Q: What does r2SCAN give for Zr₃TiN₄ (Pm-3m)?
A: The bulk modulus B is 260 GPa.

Q: What does r2SCAN give for Ti₄MoC₄N (R-3m)?
A: The bulk modulus B is 289 GPa.

Task: estimate the PBEsol result for WC-type ZrSe.
Answer: bulk modulus B 132 GPa

Task: estimate the r2SCAN result for Ca₁₃Pr₂ (P-1).
Answer: bulk modulus B 19 GPa

Task: estimate the r2SCAN+rVV10 result for Pd₃Bi₂S₂ (I2₁3).
Answer: bulk modulus B 78 GPa

Q: What does r2SCAN give for Y₂Fe₃Al (R-3m)?
A: The bulk modulus B is 85 GPa.

Task: estimate the r2SCAN+rVV10 result for Ba₂GeAs₂ (P2₁/c).
Answer: bulk modulus B 39 GPa

Task: estimate the r2SCAN result for SrPbO2 (P21/c).
Answer: bulk modulus B 58 GPa

Task: estimate the PBEsol result for Li₂CuSb (F-43m).
Answer: bulk modulus B 59 GPa

Task: estimate the r2SCAN+rVV10 result for HfZr₂Sb₄ (I-42d).
Answer: bulk modulus B 98 GPa

Q: What does r2SCAN+rVV10 give for Pb2ZrTiO6 (P4mm)?
A: The bulk modulus B is 123 GPa.
Experiment gives PbZr0.5Ti0.5O3 (alloy) a bulk modulus of 76 GPa (ceramic, sample possibly porous).

Task: estimate the r2SCAN result for La2ZnTiO6 (P21/c).
Answer: bulk modulus B 165 GPa